Relaxed structures from a DFT study of these cases:
- solid Fe(C10H14N)2 (C10H14N has SMILES c1cc[c-](CN2CCCC2)c1); molecular crystal
- gaseous Fe(C10H14N)2 (C10H14N has SMILES c1cc[c-](CN2CCCC2)c1)

They can include metastable forms, forms that only their symmetry keeps from distorting, and reference structures, such as a clean host or a free molecule. Many lattices were held, and may come from another functional.

The crystal (Fe(C10H14N)2), relaxed in rev-vdW-DF2 with the lattice free:
{"group": "Pbcn", "cell": {"a": 17.729, "b": 7.834, "c": 12.094}, "sites": [["C", "8d", 0.0679, 0.2922, 0.0961], ["C", "8d", 0.0694, 0.0397, 0.6183], ["C", "8d", 0.0772, 0.1306, 0.1612], ["C", "8d", 0.0873, 0.1577, 0.7049], ["C", "8d", 0.1007, 0.1158, 0.2746], ["C", "8d", 0.1066, 0.0617, 0.802], ["C", "8d", 0.126, 0.4576, 0.9447], ["C", "8d", 0.2026, 0.373, 0.089], ["C", "8d", 0.2059, 0.471, 0.8971], ["C", "8d", 0.2425, 0.0718, 0.4972], ["Fe", "4c", 0, 0.0027, 0.75], ["H", "8d", 0.019, 0.2814, 0.04], ["H", "8d", 0.0526, 0.0717, 0.5342], ["H", "8d", 0.056, 0.4012, 0.1535], ["H", "8d", 0.0823, 0.4222, 0.8837], ["H", "8d", 0.0851, 0.2964, 0.6987], ["H", "8d", 0.1086, 0.4184, 0.4833], ["H", "8d", 0.1102, 0.2227, 0.3305], ["H", "8d", 0.1215, 0.1149, 0.8825], ["H", "8d", 0.1904, 0.482, 0.1459], ["H", "8d", 0.2033, 0.1761, 0.4769], ["H", "8d", 0.208, 0.0378, 0.0227], ["H", "8d", 0.2133, 0.3762, 0.8305], ["H", "8d", 0.2181, 0.4027, 0.3614], ["H", "8d", 0.2236, 0.2665, 0.1401], ["N", "8d", 0.1344, 0.3244, 0.0283]]}

A free molecule (20 C, 1 Fe, 28 H and 2 N atoms), relaxed in rev-vdW-DF2:
51
pbc="F F F"
H -0.843 3.774 0.558
H -1.129 3.345 2.275
H -4.213 2.469 -0.367
H -2.756 3.229 -1.083
H 1.109 -1.834 -3.267
H 1.131 -3.335 -2.289
H 4.435 -0.849 -1.894
H 3.159 -0.288 -3.022
H -1.152 1.503 -0.373
H -2.605 0.588 0.125
H 1.325 -0.245 -1.382
H 2.61 -0.55 -0.178
H -2.962 4.907 2.449
H -2.047 5.742 1.179
H -4.684 4.432 0.958
H -3.817 5.238 -0.363
H 2.4 -3.17 -4.768
H 3.062 -4.178 -3.467
H 4.911 -2.779 -3.265
H 4.299 -1.719 -4.549
H -0.59 -1.179 4.39
H 1.69 -0.068 3.428
H -0.092 -3.8 2.561
H -2.117 -3.047 0.921
H -2.632 -0.445 2.754
H 1.052 1.343 1.194
H 2.202 -2.689 1.621
H -1.069 -1.464 -1.025
N -2.523 2.511 0.91
N 2.605 -1.908 -1.752
C -1.634 3.594 1.33
C -3.345 3.109 -0.14
C 1.774 -2.574 -2.754
C 3.608 -1.191 -2.537
C -1.838 1.294 0.487
C 1.872 -1.05 -0.828
C -2.571 4.807 1.427
C -3.721 4.484 0.431
C 2.798 -3.147 -3.744
C 4.032 -2.211 -3.604
C -0.513 -0.534 3.517
C 0.693 0.053 3.009
C 0.003 -3.182 1.671
C -1.068 -2.784 0.803
C -1.589 -0.151 2.653
C 0.358 0.796 1.831
C 1.212 -2.593 1.178
C -0.516 -1.949 -0.221
C -1.056 0.668 1.6
C 0.898 -1.821 0.009
Fe -0.158 -1.152 1.609

A free molecule (20 C, 1 Fe, 28 H and 2 N atoms), relaxed in rev-vdW-DF2:
51
pbc="F F F"
H -0.755 3.849 1.401
H -1.935 3.025 2.468
H -2.577 2.628 -1.617
H -1.154 3.607 -1.135
H 0.764 -3.054 -2.727
H 1.928 -3.614 -1.485
H 2.61 0.171 -3.053
H 1.189 -0.705 -3.704
H -0.023 1.845 0.15
H -1.286 0.769 -0.515
H 0.033 -1.002 -1.557
H 1.296 0.084 -0.907
H -3.745 4.419 1.687
H -2.418 5.562 1.407
H -4.104 4.202 -0.603
H -2.785 5.337 -0.954
H 2.437 -3.877 -4.217
H 3.755 -3.594 -3.064
H 4.136 -1.475 -3.948
H 2.828 -1.691 -5.127
H -2.047 -1.731 3.812
H 0.143 -0.363 4.64
H 1.996 -2.559 3.345
H -0.194 -3.92 2.505
H -2.743 -0.79 1.36
H 0.801 1.416 2.692
H 2.724 -0.844 1.366
H -0.82 -3.037 0.012
N -2.042 2.46 0.426
N 2.053 -1.548 -1.948
C -1.802 3.459 1.467
C -2.158 3.241 -0.803
C 1.808 -2.935 -2.341
C 2.187 -0.833 -3.215
C -1.034 1.408 0.349
C 1.039 -0.977 -1.067
C -2.807 4.571 1.133
C -3.047 4.426 -0.397
C 2.824 -3.171 -3.469
C 3.079 -1.755 -4.059
C -1.551 -0.93 3.268
C -0.392 -0.208 3.705
C 1.511 -2.453 2.376
C 0.352 -3.172 1.933
C -1.914 -0.441 1.972
C -0.043 0.727 2.677
C 1.89 -1.543 1.338
C 0.02 -2.704 0.621
C -0.982 0.586 1.599
C 0.969 -1.692 0.247
Fe -0.014 -1.173 1.957

A free molecule (20 C, 1 Fe, 28 H and 2 N atoms), relaxed in rev-vdW-DF2:
51
pbc="F F F"
H 2.489 -2.983 -0.362
H 3.521 -1.87 -1.314
H 0.298 -3.546 -3.328
H 0.489 -4.026 -1.612
H -3.432 0.171 1.848
H -3.519 1.878 1.31
H -1.111 1.122 4.609
H -1.939 -0.299 3.898
H 0.363 -1.753 -0.668
H -0.084 -1.262 -2.328
H -0.979 -0.083 1.639
H 0.055 1.176 2.373
H 4.196 -3.639 -2.812
H 3.876 -4.638 -1.382
H 2.391 -4.587 -3.935
H 2.01 -5.611 -2.537
H -5.133 0.891 3.363
H -4.555 2.568 3.379
H -3.213 2.137 5.23
H -3.742 0.444 5.268
H 2.646 2.972 -2.298
H 3.011 2.37 0.321
H -0.201 4.319 -1.555
H -1.464 2.242 -2.759
H 1.37 0.877 -3.468
H 1.951 -0.094 0.766
H 0.157 3.678 1.06
H -1.876 0.318 -0.884
N 1.674 -2.367 -2.231
N -1.976 1.468 2.707
C 2.823 -2.716 -1.396
C 1.032 -3.649 -2.514
C -3.32 1.234 2.179
C -1.983 0.813 4.013
C 0.772 -1.383 -1.642
C -0.896 1.015 1.837
C 3.416 -3.945 -2.101
C 2.209 -4.576 -2.851
C -4.23 1.518 3.384
C -3.331 1.231 4.619
C 2.354 2.045 -1.81
C 2.547 1.727 -0.424
C -0.527 3.402 -1.07
C -1.195 2.304 -1.706
C 1.678 0.943 -2.426
C 1.988 0.429 -0.189
C -0.335 3.063 0.308
C -1.411 1.289 -0.719
C 1.441 -0.06 -1.426
C -0.874 1.751 0.532
Fe 0.568 1.693 -0.895
